DFT results

Q: What does r2SCAN give for TiC(210) (space group Fm-3m, No. 225) (Ti atom 1.09 Å beneath the outermost atom on one side of a slab with a stepped cut, thickness 15.5 Å, in-plane cell 4.33 Å × 9.68 Å) (remark: may depend on the slab's thickness)?
A: The Bader charge is 1.10 e and the minimum Ti-C distance is 1.937 Å.

Task: estimate the r2SCAN result for Ti2N(100) (space group P42/mnm, No. 136) (anti-rutile-type structure, 19.7 Å slab, with a stepped cut in a cell of 3.02 × 9.87 Å, on one of the slab's two faces, for the outermost Ti atom) (remark: r2SCAN probably overstates the clean faces' magnetism).
Answer: Bader charge (lower of 2 distinct values) 0.27 e, Bader atomic charge (maximum of 2 unique values) 0.73 e, shorter of the 2 distinct Ti–N nearest-neighbour distances 2.003 Å, nearest-neighbor Ti–N distance (larger of 2 distinct values) 2.026 Å, lower of the 2 distinct atomic magnetic moments 0.41 Bohr magnetons and μ_max of 2 distinct atomic magnetic moments 0.62 Bohr magnetons

Task: estimate the r2SCAN result for ZrC(210) (space group Fm-3m, No. 225) (step-cut slab, t = 15.8 Å, 2D cell 4.71 × 10.54 Å, Zr atom nearest the vacuum).
Answer: Bader charge 1.87 e and minimum Zr-C distance 2.156 Å

Task: estimate the r2SCAN result for PbS(111) (space group Fm-3m, No. 225) (step-cut slab, t = 17.3 Å, 2D cell parameters 8.45 Å, 8.45 Å and 60°, on one side, S at 1.46 Å inward of the atom nearest the vacuum) (remark: may depend on the slab's thickness).
Answer: Bader charge -1.00 e and minimum S-Pb distance 2.703 Å